First-principles data

MgZnO₂ (Cm) by DFT (PBEsol) -> configurational energy (Pmc21 ordering taken as zero) 1.065 meV/atom
SnGeSe₂ (Cm) by PET-OMat-S (machine-learned potential) (remark: doubtful: it includes the strain energy of another functional's geometry) -> configurational energy (Pmc21 ordering taken as zero) 1.532 meV/atom